First-principles data

A substitutional Re dopant in diamond cubic Si (charge +1, spin 1, about Td symmetry) was studied in r2SCAN on HSE06 geometries, where its net spin magnetization summed over all Re sites equals 1.53 electrons and its net spin magnetization summed over all Si sites equals 0.47 electrons.